First-principles data

| Compound | Space group | System | Theory | Result |
|---|---|---|---|---|
| KSbB2O6 | Cc, No. 9 | - | hybrid DFT (HSE06) | formation energy per atom -2.10 eV per atom |
| Janus SnSeS | - | - | TASK | calculated energy difference ΔEg between the smallest direct and fundamental band gaps in TASK 0.53 eV |
| MgHgTe2 | R3m, No. 160 | - | AMSET without the carriers' screening of phonons (r2SCAN's bands fitted to HSE06's, with spin-orbit coupling) | POP share of the total hole scattering rate at 600 K (pure crystal) 95 %; AMSET p-type PF_best/PF_worst at 600 K and the optimal doping for the best axis 1.9; maximum p-type power factor along the best axis at 600 K from AMSET 9.6 μW/(cm K²); AMSET electrical conductivity at 600 K for a hole concentration of 10¹⁹ cm⁻³ 30 S/cm; AMSET-calculated mobility at 600 K for a hole concentration of 10¹⁹ cm⁻³ 19 cm²/(V s) |
| Zr3GaC2 | P63/mmc | temperature: 1600 | PET-MAD corrected by r2SCAN, by classical dynamics at 300 K | linear thermal expansion coefficient at room temperature from molecular dynamics with a DFT-corrected potential 7.7 10⁻⁶/K |
| SrSn3Se4 | Pm | - | optB86b-vdW | density ρ 5.58 g/cc; decomposition energy (negative if stable) 12 meV atom⁻¹; electronic density of states at the Fermi level N(EF) 0.00 per eV per atom |
| Cs2PtF6 | P-3m1, No. 164 | - | the Bethe-Salpeter equation for an X-ray absorption spectrum (on r2SCAN's bands) | BSE absorption cross-section at the first F K-edge peak 2.02 Mb |
| BaZn2Si2O7 | Cmcm | - | phonons at Γ and the response to a field (r2SCAN) | AMSET input static dielectric constant ε0 9.0; effective polar optical phonon energy 40 meV |
| Sr3Hg2(111) slab | P4/mbm, No. 127 | - | DFT (r2SCAN) | E_surf 0.54 J m⁻² |
| Ag2MgSiTeSe3 | Cm | - | DFT (r2SCAN) | largest principal value of the r2SCAN BTE lattice thermal conductivity tensor at room temperature 0.89 W/mK |
| K3DyNb2O8 | P-3m1, No. 164 | - | DFT (r2SCAN) | min. optical phonon freq. -28 cm-1 |
| MgZn4S5(11-20) slab | P3m1, No. 156 | - | DFT (r2SCAN) | E_surf 0.51 J m⁻² |
| AgNi2TeO6 | P1, No. 1 | - | hybrid DFT (HSE06) | thermal-conductivity-weighted median phonon mean free path at room temperature from HSE06 BTE calculations 40.7 nm; four-phonon scattering fraction for heat-carrying phonons at room temperature (BTE, HSE06) 9.4 % |
| SrZnO2(012) slab | Pnma, No. 62 | - | DFT (r2SCAN) | E_surf 1.10 J m⁻² |
| KYTe2 | R-3m, No. 166 | - | r2SCAN+rVV10 | shear modulus μ 20 GPa; tensile modulus 51 GPa |
| hexagonal antiperovskite Ba3BiN | - | - | r2SCAN+rVV10 with the gap of HSE06, with independent particles | maximum principal long-wavelength index of refraction 3.07; Wemple–DiDomenico oscillator energy 3.2 eV |
| La7GeP5 | C2/m, No. 12 | - | r2SCAN+rVV10 | volume 29.9 Å^3/atom |